Relaxed structures from a DFT study of Mn on In's site at the P core of the 90° Shockley partial in InP (F-43m)

They can include metastable forms and reference structures, such as a clean host or a free molecule. Learned potentials proposed many of the starting structures, and made any amorphous part.

The defect in the dipole's cell (In287MnP288, net moment 6 μB), relaxed in r2SCAN:
576
Lattice="20.4103 -20.5032 0.021 22.9027 20.5032 -0.0398 0 0 16.707" pbc="T T T"
P 11.417 -10.672 0.02
P 21.138 -7.262 0.002
P 28.306 -7.261 0.002
In 8.951 -6.378 0.014
In 23.548 -6.397 0.001
In 30.706 -6.414 0.026
P 30.786 -3.858 0.016
P 37.684 -3.923 0.004
P 8.853 -3.818 0.014
P 23.694 -3.837 -0.005
In 3.963 -2.984 0.003
In 18.929 -2.989 -0.003
In 26.104 -2.956 -0.006
P 19.354 -0.452 -0.008
In 8.181 0.42 0.043
P 36.872 2.941 0.001
P 22.072 2.99 -0.012
In 17.377 3.904 -0.007
In 24.495 3.863 -0.012
P 31.885 6.348 0.036
P 17.439 6.445 0.004
P 24.601 6.419 -0.007
In 34.304 7.243 -0.006
In 19.833 7.284 -0.005
In 27.026 7.259 0
P 12.648 9.798 -0.012
P 19.84 9.834 0.003
P 27.054 9.823 -0.008
In 15.04 10.64 0.034
In 22.237 10.694 -0.01
In 29.475 10.675 0.006
P 29.441 13.242 -0.017
P 22.182 13.252 -0.016
In 17.385 14.035 -0.002
In 24.586 14.102 -0.023
In 19.629 17.497 -0.031
P 3.547 -0.442 0.055
In 31.898 3.758 0.149
P 15 13.185 0.093
In 14.553 0.603 0.185
In 33.176 -3.014 0.301
P 33.861 -0.554 0.968
In 12.032 0.605 1.487
P 35.973 -0.622 1.731
P 12.748 -3.726 1.933
In 12.67 -6.31 2.031
P 30.187 -0.508 2.017
In 25.393 0.442 1.992
In 40.843 0.447 2.039
P 11.425 3.048 2.016
In 6.753 3.901 2.032
In 9.064 7.291 2.03
In 23.221 17.511 2.047
P 22.847 20.058 2.042
P 17.624 -17.507 2.087
In 20.031 -16.649 2.092
P 19.913 -14.094 2.091
P 27.084 -14.058 2.068
In 15.027 -13.27 2.096
In 22.317 -13.239 2.089
P 15.038 -10.687 2.092
P 22.287 -10.683 2.087
P 29.449 -10.674 2.078
In 31.858 -9.887 2.089
In 10.214 -9.775 2.114
In 17.463 -9.826 2.094
In 24.685 -9.818 2.088
P 31.842 -7.354 2.095
P 17.518 -7.258 2.099
P 24.724 -7.264 2.086
P 10.231 -7.184 2.1
In 19.945 -6.406 2.092
In 27.125 -6.414 2.085
P 27.232 -3.862 2.075
P 5.221 -3.821 2.103
P 20.098 -3.844 2.096
In 36.489 -3.127 2.101
In 22.526 -2.968 2.08
In 29.621 -2.999 2.093
In 7.643 -2.928 2.139
In 15.273 -2.942 2.06
P 15.879 -0.444 2.118
P 22.943 -0.427 2.057
In 4.779 0.433 2.128
In 18.265 0.436 2.101
P 4.393 2.978 2.07
P 18.503 2.988 2.082
P 25.714 2.991 2.061
In 35.491 3.716 2.078
In 28.18 3.813 2.07
In 20.903 3.856 2.081
In 13.787 3.954 2.053
P 35.513 6.319 2.065
P 21.005 6.413 2.085
P 28.247 6.386 2.08
P 13.841 6.483 2.083
In 30.687 7.224 2.131
In 16.247 7.272 2.094
In 23.409 7.279 2.083
P 16.244 9.815 2.116
P 23.436 9.839 2.081
P 30.707 9.812 2.094
In 18.635 10.668 2.093
In 25.849 10.693 2.08
P 18.583 13.219 2.094
P 25.811 13.257 2.07
In 20.968 14.09 2.075
In 28.227 14.119 2.074
P 20.835 16.645 2.057
In 34.216 -6.51 2.225
P 33.061 2.777 2.222
P 7.239 -0.385 2.252
P 34.141 -3.979 2.417
Mn 32.371 0.417 2.695
P 12.321 -0.43 3.876
In 28.88 0.406 3.995
In 37.05 0.425 3.966
In 11.632 -2.903 4.091
P 26.467 -0.438 4.12
P 39.552 -0.432 4.053
P 14.925 2.982 4.123
P 36.84 2.973 4.136
P 7.883 3.106 4.143
In 39.275 3.833 4.126
In 10.268 3.955 4.116
P 10.258 6.49 4.121
P 24.437 16.648 4.14
In 19.627 17.534 4.13
P 21.229 -17.519 4.179
In 23.624 -16.656 4.181
P 16.276 -14.107 4.178
P 23.507 -14.104 4.178
In 18.693 -13.25 4.178
In 25.899 -13.245 4.172
P 11.42 -10.687 4.193
P 18.677 -10.688 4.176
P 25.855 -10.696 4.174
In 28.252 -9.863 4.17
In 13.832 -9.776 4.171
In 21.09 -9.831 4.176
P 21.141 -7.272 4.174
P 28.252 -7.325 4.175
P 13.861 -7.188 4.152
In 30.663 -6.571 4.189
In 16.311 -6.371 4.182
In 23.548 -6.401 4.171
In 9.028 -6.254 4.192
P 30.638 -4.056 4.163
P 37.694 -3.897 4.198
P 16.429 -3.803 4.19
P 23.689 -3.846 4.166
P 9.062 -3.643 4.196
In 3.937 -2.996 4.182
In 18.899 -2.969 4.177
In 26.098 -2.979 4.157
P 3.545 -0.45 4.174
P 19.348 -0.434 4.226
In 1.134 0.434 4.15
In 14.719 0.417 4.203
In 21.788 0.438 4.172
P 29.371 2.936 4.175
P 22.086 2.988 4.164
In 17.317 3.842 4.164
In 24.511 3.853 4.151
P 31.887 6.318 4.232
P 17.409 6.397 4.181
P 24.617 6.417 4.163
In 34.305 7.224 4.157
In 12.655 7.301 4.17
In 19.807 7.255 4.172
In 27.041 7.272 4.163
P 12.641 9.836 4.175
P 19.828 9.809 4.176
P 27.08 9.844 4.163
In 15.049 10.628 4.211
In 22.224 10.679 4.169
In 29.504 10.721 4.172
P 22.173 13.236 4.162
P 29.508 13.306 4.156
In 17.388 14.054 4.186
In 24.575 14.091 4.155
In 31.889 3.714 4.278
P 15.021 13.164 4.262
In 8.35 0.594 4.37
In 32.906 -3.052 4.491
P 32.22 -0.576 5.081
In 10.867 0.599 5.673
P 30.16 -0.634 5.955
P 36.12 -0.497 6.134
In 40.809 0.432 6.141
In 29.584 -3.122 6.241
In 25.372 0.455 6.233
P 11.432 3.048 6.179
P 25.695 3.001 6.25
In 20.895 3.843 6.248
In 28.145 3.84 6.231
In 13.823 3.873 6.222
P 13.835 6.424 6.24
P 35.555 6.395 6.249
In 9.066 7.287 6.222
In 23.408 7.266 6.25
P 25.803 13.24 6.241
In 20.968 14.097 6.246
In 28.217 14.097 6.238
P 20.829 16.656 6.221
In 23.217 17.522 6.224
P 22.848 20.073 6.191
P 17.598 -17.517 6.257
In 20.014 -16.662 6.264
P 19.902 -14.104 6.269
P 27.084 -14.063 6.273
In 15.066 -13.23 6.265
In 22.308 -13.25 6.268
P 15.052 -10.66 6.255
P 22.277 -10.692 6.267
P 29.45 -10.674 6.261
In 31.854 -9.866 6.289
In 10.216 -9.78 6.278
In 17.478 -9.818 6.262
In 24.676 -9.828 6.26
P 17.53 -7.256 6.256
P 24.707 -7.276 6.263
P 31.843 -7.331 6.299
P 10.23 -7.188 6.277
In 19.954 -6.405 6.26
In 27.11 -6.445 6.264
In 12.669 -6.312 6.263
P 27.188 -3.895 6.261
P 5.203 -3.849 6.26
P 20.105 -3.848 6.255
P 12.739 -3.723 6.269
In 22.532 -2.975 6.255
In 36.496 -3.042 6.271
In 7.615 -2.94 6.262
In 15.246 -2.922 6.301
P 7.016 -0.441 6.314
P 22.953 -0.437 6.256
In 4.636 0.433 6.288
In 18.125 0.436 6.306
P 4.385 2.986 6.254
P 18.484 2.98 6.255
In 35.631 3.828 6.272
In 6.756 3.894 6.259
P 21.001 6.403 6.258
P 28.237 6.405 6.258
In 30.674 7.242 6.291
In 16.232 7.257 6.27
P 16.24 9.803 6.296
P 23.434 9.827 6.254
P 30.703 9.824 6.264
In 18.634 10.655 6.264
In 25.847 10.678 6.25
P 18.589 13.204 6.264
In 34.232 -6.51 6.364
P 15.657 -0.381 6.418
P 33.22 2.924 6.425
P 34.177 -3.971 6.473
In 33.812 0.427 6.802
P 10.57 -0.446 8.049
In 29.139 0.423 8.181
In 37.353 0.404 8.165
In 25.894 -13.199 8.347
P 25.874 -10.652 8.35
In 28.277 -9.813 8.347
P 13.893 -7.234 8.328
In 16.334 -6.401 8.35
P 37.687 -3.926 8.349
P 16.482 -3.844 8.347
P 23.694 -3.837 8.349
In 26.104 -2.957 8.342
In 11.273 -2.923 8.262
P 19.358 -0.453 8.345
P 39.745 -0.453 8.279
P 26.64 -0.431 8.261
In 1.112 0.428 8.348
In 21.771 0.441 8.327
P 36.879 2.937 8.345
P 7.934 2.987 8.324
P 22.074 2.99 8.341
P 29.393 2.969 8.31
P 14.994 3.112 8.337
In 39.289 3.85 8.322
In 10.291 3.907 8.279
In 17.378 3.905 8.346
In 24.497 3.862 8.336
P 10.255 6.448 8.303
P 24.602 6.418 8.345
In 34.307 7.24 8.341
In 12.657 7.26 8.328
In 19.834 7.285 8.348
In 27.027 7.258 8.348
P 12.648 9.797 8.34
P 27.054 9.822 8.345
In 22.237 10.694 8.342
P 29.441 13.239 8.335
P 22.181 13.252 8.336
In 17.387 14.032 8.348
In 24.586 14.102 8.33
P 24.454 16.66 8.312
In 19.632 17.495 8.319
P 21.22 -17.521 8.354
In 23.614 -16.655 8.36
P 16.279 -14.093 8.359
P 23.512 -14.098 8.356
In 18.697 -13.24 8.359
P 11.417 -10.675 8.373
P 18.675 -10.677 8.357
In 13.841 -9.808 8.351
In 21.089 -9.823 8.355
P 21.137 -7.262 8.355
P 28.303 -7.262 8.355
In 8.951 -6.379 8.367
In 23.548 -6.397 8.353
In 30.704 -6.425 8.378
P 30.782 -3.864 8.367
P 8.853 -3.819 8.367
In 3.962 -2.985 8.356
In 18.93 -2.989 8.35
P 3.546 -0.442 8.408
In 8.18 0.419 8.395
P 17.439 6.447 8.357
P 31.884 6.351 8.388
P 19.84 9.835 8.356
In 15.041 10.639 8.385
In 29.476 10.671 8.355
P 15.001 13.184 8.438
In 14.553 0.603 8.54
In 31.874 3.768 8.453
In 33.187 -3.084 8.64
P 33.932 -0.615 9.258
In 12.035 0.604 9.835
P 36.006 -0.629 10.097
P 12.749 -3.726 10.286
In 25.391 0.445 10.343
P 17.626 -17.507 10.441
In 20.034 -16.649 10.445
P 19.913 -14.094 10.444
P 27.084 -14.059 10.422
In 15.027 -13.273 10.45
In 22.317 -13.239 10.443
P 15.036 -10.691 10.446
P 22.286 -10.683 10.441
P 29.449 -10.675 10.431
In 31.859 -9.891 10.443
In 17.462 -9.828 10.447
In 24.685 -9.818 10.441
P 31.844 -7.357 10.449
P 24.722 -7.264 10.439
In 19.945 -6.406 10.445
In 27.122 -6.417 10.439
In 12.671 -6.31 10.384
P 27.228 -3.861 10.43
In 22.525 -2.968 10.434
In 15.274 -2.941 10.413
P 30.048 -0.496 10.364
P 22.944 -0.428 10.411
In 40.849 0.447 10.39
P 4.393 2.978 10.423
P 11.425 3.047 10.369
P 18.505 2.988 10.435
P 25.711 2.992 10.415
In 35.54 3.711 10.432
In 28.172 3.816 10.424
In 6.753 3.901 10.386
In 20.904 3.856 10.434
In 13.787 3.953 10.405
P 35.507 6.313 10.42
P 21.005 6.413 10.438
P 28.244 6.387 10.433
P 13.841 6.482 10.436
In 9.063 7.29 10.384
In 16.247 7.273 10.447
In 23.409 7.279 10.435
P 23.436 9.839 10.434
P 30.706 9.813 10.446
In 18.635 10.668 10.446
In 25.849 10.692 10.433
P 18.582 13.218 10.447
P 25.811 13.256 10.423
In 20.968 14.088 10.428
In 28.227 14.117 10.426
P 20.835 16.644 10.41
In 23.222 17.51 10.4
P 22.85 20.058 10.395
In 10.215 -9.776 10.467
P 17.517 -7.259 10.452
P 10.231 -7.185 10.454
P 5.221 -3.822 10.456
P 20.098 -3.845 10.45
In 36.51 -3.142 10.457
In 29.627 -3.036 10.451
In 7.642 -2.928 10.492
P 15.883 -0.444 10.471
In 4.778 0.433 10.481
In 18.268 0.435 10.454
In 30.68 7.228 10.481
P 16.243 9.816 10.469
In 34.225 -6.533 10.578
P 7.238 -0.385 10.605
P 33.031 2.88 10.602
P 34.162 -3.999 10.767
In 32.355 0.408 11.013
P 12.319 -0.428 12.226
In 37.076 0.424 12.349
In 11.633 -2.902 12.444
P 39.566 -0.436 12.408
In 28.836 0.424 12.404
P 21.229 -17.519 12.533
In 23.625 -16.656 12.534
P 16.276 -14.107 12.532
P 23.507 -14.104 12.532
In 18.694 -13.249 12.531
In 25.899 -13.245 12.526
P 11.42 -10.686 12.547
P 18.677 -10.688 12.53
P 25.855 -10.696 12.528
In 28.251 -9.865 12.524
In 13.832 -9.776 12.525
In 21.09 -9.831 12.53
P 21.141 -7.272 12.528
P 28.249 -7.326 12.529
P 13.861 -7.188 12.505
In 30.662 -6.585 12.544
In 16.311 -6.371 12.535
In 23.547 -6.402 12.526
In 9.028 -6.253 12.545
P 30.641 -4.065 12.525
P 16.429 -3.804 12.543
P 23.687 -3.846 12.521
P 9.062 -3.643 12.548
In 3.937 -2.997 12.535
In 18.899 -2.969 12.531
In 26.096 -2.984 12.518
P 3.546 -0.451 12.528
P 26.444 -0.438 12.485
In 1.135 0.434 12.505
In 21.789 0.438 12.527
P 29.36 2.945 12.538
P 14.925 2.982 12.475
P 22.086 2.989 12.518
P 36.849 2.969 12.502
P 7.882 3.106 12.496
In 17.317 3.842 12.516
In 39.285 3.834 12.482
In 24.511 3.854 12.509
In 10.269 3.954 12.468
P 17.408 6.398 12.534
P 24.617 6.418 12.517
P 10.258 6.489 12.474
In 34.309 7.226 12.518
In 12.655 7.3 12.523
In 19.807 7.255 12.525
In 27.04 7.271 12.521
P 12.641 9.834 12.529
P 19.827 9.81 12.53
P 27.08 9.844 12.517
In 22.224 10.678 12.523
In 29.502 10.722 12.526
P 22.173 13.236 12.516
P 29.507 13.307 12.509
In 17.391 14.049 12.543
In 24.575 14.091 12.509
P 24.437 16.647 12.494
In 19.633 17.528 12.487
P 37.7 -3.901 12.561
P 19.349 -0.434 12.58
In 14.718 0.416 12.554
P 31.879 6.344 12.594
In 15.05 10.625 12.567
P 15.023 13.161 12.624
In 8.35 0.593 12.724
In 31.859 3.76 12.696
In 32.927 -3.117 12.851
P 32.254 -0.631 13.492
In 10.867 0.6 14.026
P 30.176 -0.626 14.318
P 36.113 -0.5 14.491
In 40.813 0.433 14.502
P 11.432 3.048 14.532
P 22.85 20.072 14.546
P 17.6 -17.517 14.615
In 20.015 -16.662 14.619
P 19.903 -14.104 14.622
P 27.084 -14.063 14.627
In 15.066 -13.23 14.622
In 22.309 -13.249 14.621
P 15.052 -10.66 14.609
P 22.278 -10.691 14.621
P 29.451 -10.675 14.615
In 31.855 -9.867 14.644
In 10.216 -9.778 14.634
In 17.478 -9.818 14.617
In 24.677 -9.827 14.614
P 17.529 -7.256 14.61
P 24.708 -7.274 14.617
P 10.23 -7.187 14.63
In 19.954 -6.405 14.615
In 27.111 -6.443 14.621
In 12.669 -6.311 14.617
P 27.192 -3.892 14.618
P 5.203 -3.849 14.614
P 20.104 -3.848 14.608
P 12.739 -3.722 14.622
In 29.589 -3.12 14.603
In 22.53 -2.976 14.612
In 36.496 -3.043 14.632
In 7.616 -2.941 14.616
P 22.948 -0.437 14.615
In 4.637 0.434 14.642
In 25.364 0.458 14.606
P 4.386 2.986 14.608
P 18.483 2.98 14.608
P 25.693 3.003 14.608
In 20.894 3.844 14.603
In 28.143 3.84 14.612
In 35.63 3.83 14.636
In 6.756 3.894 14.612
In 13.823 3.873 14.575
P 13.835 6.424 14.594
P 21 6.403 14.611
P 28.235 6.405 14.617
P 35.555 6.396 14.607
In 9.066 7.286 14.576
In 16.232 7.256 14.624
In 23.407 7.267 14.605
P 23.434 9.828 14.608
P 30.701 9.832 14.621
In 18.634 10.654 14.619
In 25.847 10.678 14.604
P 18.59 13.204 14.622
P 25.803 13.241 14.595
In 20.969 14.096 14.602
In 28.218 14.097 14.592
P 20.83 16.655 14.58
In 23.218 17.521 14.579
P 31.844 -7.332 14.656
In 34.232 -6.511 14.727
In 15.246 -2.922 14.654
P 7.018 -0.442 14.668
In 18.123 0.436 14.658
In 30.668 7.253 14.663
P 16.24 9.802 14.653
P 15.655 -0.381 14.77
P 33.216 2.926 14.789
P 34.179 -3.973 14.857
In 33.83 0.441 15.229
P 10.573 -0.446 16.404
In 37.345 0.407 16.527
In 11.274 -2.924 16.616
P 39.739 -0.451 16.633
P 26.648 -0.432 16.618
In 29.16 0.409 16.612
In 10.291 3.907 16.633
P 21.221 -17.521 16.709
In 23.614 -16.655 16.714
P 16.28 -14.092 16.714
P 23.512 -14.097 16.709
In 18.698 -13.239 16.713
In 25.894 -13.199 16.701
P 18.675 -10.677 16.71
P 25.875 -10.651 16.703
In 13.841 -9.807 16.705
In 21.089 -9.823 16.709
In 28.278 -9.811 16.7
P 13.894 -7.233 16.681
In 16.334 -6.401 16.703
P 16.482 -3.844 16.7
In 1.112 0.428 16.704
In 21.765 0.442 16.684
P 7.934 2.987 16.678
P 29.407 2.962 16.67
P 14.992 3.112 16.69
In 39.281 3.85 16.678
P 10.255 6.449 16.657
In 12.657 7.26 16.682
P 24.455 16.661 16.667
